RPBE//r2SCAN+rVV10 predicts that the etch reaction HfF4(s) + 2 iPrOH(g) → HfF2(OiPr)2(g) + 2 HF(g) of crystalline HfF4 in C2/c (remark: only r2SCAN+rVV10 has a lab check's verdict) has a ΔE_overall per atom removed of 1.42 eV.